DFT results

Task: estimate the GGA-PBEsol result for Ti5Mo4Al (P4/mmm, tetragonal).
Answer: reflectivity R(λ = 589 nm) 55.51 %, n at 589 nm 3.299, optical extinction coefficient at a wavelength of 589 nm 3.343, n at 193 nm 0.932 and optical extinction coefficient at a wavelength of 193 nm 2.591

Task: estimate the GGA-PBEsol result for YLuN2 (P-3m1, trigonal) (P = 4 GPa).
Answer: reflectivity R(λ = 589 nm) 28.97 %, n at 589 nm 2.857, n at 193 nm 2.434 and optical extinction coefficient at a wavelength of 193 nm 1.150

Q: What does GGA-PBEsol give for Ti2Rh8Zn3InGa2 (I4/mmm, tetragonal)?
A: The reflectivity R(λ = 589 nm) is 55.35 %, the n at 589 nm is 4.301, the optical extinction coefficient at a wavelength of 589 nm is 3.229, the n at 193 nm is 1.551 and the optical extinction coefficient at a wavelength of 193 nm is 1.777.

Task: estimate the MS2 result for Ti4RuRh (P4/mmm, tetragonal).
Answer: reflectivity R(λ = 589 nm) 59.33 %, n at 589 nm 4.118, optical extinction coefficient at a wavelength of 589 nm 3.783, n at 193 nm 0.985 and optical extinction coefficient at a wavelength of 193 nm 2.534

Task: estimate the MS-PBEl result for PtSbS (P2_13, cubic) (P = 4 GPa).
Answer: reflectivity R(λ = 589 nm) 38.74 %, n at 589 nm 3.542, optical extinction coefficient at a wavelength of 589 nm 1.580, n at 193 nm 1.843 and optical extinction coefficient at a wavelength of 193 nm 2.177

Q: What does GGA-PBEsol give for ordered Ni2CuIn0.5Ga0.5 (I4/mmm, tetragonal) (keeping the Pt4Cu2InGa lattice)?
A: The reflectivity R(λ = 589 nm) is 53.15 %, the n at 589 nm is 2.591, the optical extinction coefficient at a wavelength of 589 nm is 3.038, the n at 193 nm is 0.989 and the optical extinction coefficient at a wavelength of 193 nm is 1.993.

Task: estimate the r2SCAN meta-GGA result for RuB (P-6m2) (at 4.5 GPa).
Answer: reflectivity R(λ = 589 nm) 42.98 %, n at 589 nm 3.370, optical extinction coefficient at a wavelength of 589 nm 2.131, n at 193 nm 2.419 and optical extinction coefficient at a wavelength of 193 nm 2.085

Q: What does r2SCAN meta-GGA give for In2ZnSiO4 (C2/m, monoclinic) (+1.5% biaxial strain parallel to (001))?
A: The reflectivity R(λ = 589 nm) is 40.40 %, the n at 589 nm is 2.899, the optical extinction coefficient at a wavelength of 589 nm is 2.062, the n at 193 nm is 1.540 and the optical extinction coefficient at a wavelength of 193 nm is 0.907.

Q: What does SCAN give for ordered Hf0.5ZrTi0.5N (Amm2, orthorhombic)?
A: The reflectivity R(λ = 589 nm) is 47.35 %, the n at 589 nm is 3.164, the optical extinction coefficient at a wavelength of 589 nm is 2.589, the n at 193 nm is 1.990 and the optical extinction coefficient at a wavelength of 193 nm is 1.933.

Q: What does r2SCAN meta-GGA give for AgCuF6 (P312, trigonal) (shear strain of +2.4% between the [1-100] and [0001] directions)?
A: The reflectivity R(λ = 589 nm) is 39.71 %, the n at 589 nm is 1.814, the optical extinction coefficient at a wavelength of 589 nm is 2.029, the n at 193 nm is 0.782 and the optical extinction coefficient at a wavelength of 193 nm is 0.193.

Task: estimate the GGA-PBEsol result for WNi3 (P63/mmc) (+1.2% biaxial strain in the (11-20) plane).
Answer: reflectivity R(λ = 589 nm) 66.14 %, n at 589 nm 5.036, optical extinction coefficient at a wavelength of 589 nm 4.801, n at 193 nm 1.068 and optical extinction coefficient at a wavelength of 193 nm 2.247

Task: estimate the AM05 result for RePd6Au2 (C2/m, monoclinic).
Answer: reflectivity R(λ = 589 nm) 68.80 %, n at 589 nm 2.823, optical extinction coefficient at a wavelength of 589 nm 4.646, n at 193 nm 1.163 and optical extinction coefficient at a wavelength of 193 nm 1.584